Simulation summary

At the BEEF-vdW level, neutral Ga on the Mg site in cubic MgPd₂Ga in Fm3̄m (32-atom supercell, referenced to the pure elements) shows an energy of formation of 0.50 eV.

At the OFR2 level, a neutral Te monovacancy (next to 2 Zn) in monoclinic Cd₂SnZn₂Te₅ in Cm (30-atom supercell, referenced to the pure elements) (remark: doubtful: it includes the strain energy of another functional's geometry) shows an energy of formation of 1.22 eV.

According to optB88-vdW, a neutral Fe monovacancy in tetragonal Ti₂FeIr in P4/mmm (32-atom supercell, referenced to the pure elements) (remark: doubtful: it includes the strain energy of another functional's geometry) has an energy of formation of 1.07 eV.

According to DFT-PBEsol, a neutral Se monovacancy in a sheet of CaMgP₂Se₆ (30-atom supercell, referenced to the pure elements) has an energy of formation of 1.01 eV.

At the DFT-r2SCAN level, a neutral O monovacancy (site 3 of 4) in monoclinic ZnTiNb₂O₈ in P2 (24-atom supercell, referenced to the pure elements) shows an energy of formation of 5.87 eV.

At the DFT-PBEsol level, the neutral Hf self-interstitial in hexagonal Hf₆PdIn₂ in P6̄2m (27-atom supercell, referenced to the pure elements) shows an energy of formation of 4.16 eV.

At the DFT-HSE06 level, neutral H in an interstitial position in trigonal Pd₂P in P31m (supercell size: 27 atoms, chemical potential limit: P-rich) (remark: doubtful: it includes the strain energy of another functional's geometry) shows an energy of formation of 0.69 eV.

At the mBEEF level, a neutral Nb-on-Al antisite (next to 6 Al and 8 Ru) in Nb2Ru7Al5 in P2/m (28-atom cell, from the pure elements) (remark: doubtful: it includes the strain energy of another functional's geometry) shows an energy of formation of 0.21 eV.

According to DFT-r2SCAN, a neutral O interstitial in Ir4Rh in R-3m (35-atom cell, Rh-rich) has an energy of formation of 1.57 eV.

According to MACE-MPA-0 (machine-learned potential), a neutral Cr monovacancy (next to 4 Cr and 4 V) in orthorhombic VCr₅ in Cmmm (supercell size: 24 atoms, chemical potential limit: V-rich) has an energy of formation of 3.11 eV.

According to PET-OMat-S (machine-learned potential), a neutral Mg-on-Ni antisite in MgY2Ni in P4/mmm (32-atom cell, from the pure elements) has an energy of formation of 0.97 eV.

According to DFT-r2SCAN, a neutral Zr monovacancy (next to 12 Mn and 4 Zr) in trigonal Zr₃Mn₈Ga in P3m1 (36-atom supercell, referenced to the pure elements) (remark: doubtful: it includes the strain energy of another functional's geometry) has an energy of formation of 1.40 eV.

At the MS0 level, a neutral vanadium monovacancy in triclinic SrHfV₂O₈ in P1̄ (36-atom supercell, referenced to the pure elements) (remark: doubtful: it includes the strain energy of another functional's geometry) shows an energy of formation of 11.85 eV.

At the r2SCAN+D3(BJ)-ATM+SOC level, a neutral Zr monovacancy in monoclinic ZrNbO₄ in C2/m (36-atom supercell, referenced to the pure elements) (remark: doubtful: it includes the strain energy of another functional's geometry) shows an energy of formation of 3.71 eV.

According to DFT-r2SCAN, a neutral H interstitial in CrNi6Sb in P4/mmm (32-atom cell, from the pure elements) has an energy of formation of -0.11 eV.

According to BLYP, a neutral V vacancy (site 3 of 6) in V16SiC4 in C2/m (42-atom cell, from the pure elements) (remark: doubtful: it includes the strain energy of another functional's geometry) has an energy of formation of 1.00 eV.